Simulation summary

[HSE06 on r2SCAN+rVV10 geometries] cubic zinc-blende GaN with 4.17% of the cations substituted by Lu, σ = 0, single SQS configuration, Ga46Lu2N48 (remark: not checked against measurements): VBM relative to wurtzite, aligned at the anions = 0.01 eV, conduction band minimum relative to that of the wurtzite phase, anion-aligned = -0.18 eV
[transition-state theory on HSE06-D3(BJ)//r2SCAN+rVV10] amorphous TiO2 with 4.1 OH/nm², MoO2Cl2 adsorbed on a full inhibitor layer of trimethoxy(propyl)silane (bound by Si(nPr)(OMe)3 + H* → SiC5H13O2* + CH4O; 2.0 per nm²), 1.46 nm² surface unit cell (remark: not checked against measurements; one patch of a glass that a learned potential made; with estimated vibrations): activation energy for molecular desorption from the Arrhenius equation at 400 °C = 1.58 eV, common logarithm of k_des in s⁻¹ for the molecularly adsorbed species leaving intact at 250 °C = 2.6, common logarithm of k_des in s⁻¹ for the molecularly adsorbed species leaving intact at 400 °C = 6.0, common logarithm of k_des in s⁻¹ for the molecularly adsorbed species leaving intact at 550 °C = 8.2
[optB86b-vdW on r2SCAN geometries] Ti5Si3 (P6_3/mcm, No. 193), Pt diffusion via vacancies, substitutional on the Ti site, paired with a Ti vacancy, chemical potentials limited by the elemental phases or spontaneous vacancy formation, competing compounds neglected (remark: the same calculation in r2SCAN missed its lab check; a lower electronic state may exist; diffusion in real samples may be far faster): diffusion activation energy at the equilibrium vacancy concentration under Ti-rich conditions = 5.04 eV, diffusion activation energy at the equilibrium vacancy concentration under Si-rich conditions = 3.80 eV
[ωB97M-V//ωB97X-D3(BJ)] gas-phase dissociation MoCp(NH2)⁻ → Mo(NH2)⁻ + Cp (remark: not checked against measurements): dissociation energy at 0 K = 3.63 eV
[rev-vdW-DF2//r2SCAN+rVV10] amorphous SiO2 with 4.1 OH per nm², reaction O-H* + SiMe2(NMe2)2 → O-SiMe(NMe2)2* + CH4 (first ligand exchange), 1.45 nm² cell (remark: not checked against measurements; one patch of a glass that a learned potential made): E_ads of the unreacted molecule (negative = bound) = -1.11 eV, reaction energy with both reactants and products at infinite separation = -2.08 eV
[optB88-vdW//rev-vdW-DF2] layer of Ni adatoms on the Ni/Si-terminated (111) surface of NiSi, 1.16 nm² surface supercell (remark: not checked against measurements; the surface itself rearranges; at best metastable in rev-vdW-DF2; may be far too high, as forms that rebuild the surface were set aside): mean energy of formation per adsorbate from Ni(s) at 18.1 per nm² = -0.01 eV, mean energy of formation per adsorbate from Ni(s) at 23.3 per nm² = 0.06 eV
[RPBE + transition-state theory with a kT/h prefactor] O vacancy close to the interface of polar 4H-SiC surfaces with nitrided SiO2, 0.4 Å into the amorphous SiO2 from interface 1, the Si face, (0001), of 4H-SiC against nitrided SiO2, total charge 0, reaction: Si-Si + H2 → Si-H + H-Si (remark: one path at one site in one model; may include a change elsewhere in the stack; not checked against measurements): log10(kf/s⁻¹) with zero-point energy correction at 125 °C = -13.3, log10(kf/s⁻¹) with zero-point energy correction at 400 °C = -2.3, log10 of the ZPE-corrected reverse rate constant in s⁻¹ at 125 °C = -10.3, log10 of the ZPE-corrected reverse rate constant in s⁻¹ at 400 °C = -0.6
[DFT-LDA] Ce-alloyed polar Pca2₁ Hf0.25Zr0.75O2 with Ce on 6.25% of cation sites, σ = 0, single SQS configuration, Zr23Hf7Ce2O64 (remark: not checked against measurements): calculated band gap (counting any defect levels) = 2.16 eV
[B3LYP-D4/C-PCM with no outer waters] aqueous-phase [GeCl4(OH)(H2O)]−, singlet state, octahedral geometry: min. bond length (Ge-Cl) = 2.277 Å, max. Ge-Cl bond distance = 2.344 Å, Ge–OH bond length = 1.840 Å, bond length R(Ge–OH₂) = 2.238 Å
[PBEsol ΔSCF on HSE06 geometries] orthorhombic Hf0.5Zr0.5O2(100) on amorphous SiO2, Hf atom (bonded to 6 O at 2.11 to 2.34 Å; 2.0 Å from the defect's centre; 4.0 Å into the orthorhombic Hf0.5Zr0.5O2 from the interface) at an O vacancy (charge 0; 3.0 Å into the orthorhombic Hf0.5Zr0.5O2 from the interface) in a stack (remark: atoms' shifts narrowly missed their lab check; one small model of the interface; the alloy is an ordered stand-in; the frozen core made Hf's shifts 21% too large in test molecules): core-level Hf 4f binding-energy shift (relative to the mean line inside the orthorhombic Hf0.5Zr0.5O2 without the defect) = -0.53 eV, initial-state part of the Hf 4f shift (relative to the mean line inside the orthorhombic Hf0.5Zr0.5O2 without the defect) = -0.09 eV, Hf 4f final-state shift relative to the mean line of the defect-free orthorhombic Hf0.5Zr0.5O2 interior = -0.44 eV
[PBE0-D3(BJ)/SMD//B3LYP-D4 with 12 explicit outer waters] the aqueous equilibrium [Al(H2O)6]³⁺ + C2H4O7P2⁴⁻ ⇌ [Al(C2H4O7P2)(H2O)4]⁻ + 2 H2O, ligand, in any protonation state: 1-hydroxyethane-1,1-diphosphonate (remark: the same calculation in ωB97M-V/SMD missed its lab check; the method's mean absolute error on like measurements is 2.2 log units): log K for binding at 25 °C = 23.5
[DFT (PBEsol)] Pt (Fm-3m), adsorbed atomic O on the (111) surface, unreconstructed, with the B step (close-packed, with a triangular microfacet), on the vicinal (332) surface with terraces 12.8 Å wide, one O per 8.3 Å of step, with O in the terrace's middle, in an hcp hollow, bonded to 3 Pt of the terrace: z − z(unrelaxed terrace) = 1.30 Å, nearest O–Pt separation = 2.03 Å